crystal; symmetry; theory; remark; energy of mixing from Mo2Pt4NiSi5 and W2Pt4NiSi5 in the Pm structure [meV/atom]
MoWPt₄NiSi₅; No. 6; LDA; doubtful: it includes the strain energy of another functional's geometry; -4.407